Task: estimate the DFT-PBEsol result for Co2PdPtSi2 (No. 115) (+1.5% axial strain in the [001] direction).
Answer: DOS near EF (about ±0.2 eV) 0.511 states/eV per atom, strain energy per atom 2.877 meV atom⁻¹ and tension-positive uniaxial stress 4.139 GPa